Simulation summary

AlEt3 adsorbed on AlN(0001), with NH2 on three in four of the top Al atoms and NH3 on the rest, coverage 1.00 per nm², intact by r²SCAN+rVV10 (remark: the slab has an unscreened polarization field) -> shortest bond from adsorbate Al to surface N 2.11 Å, largest change in Al-C bond length on adsorption 0.044 Å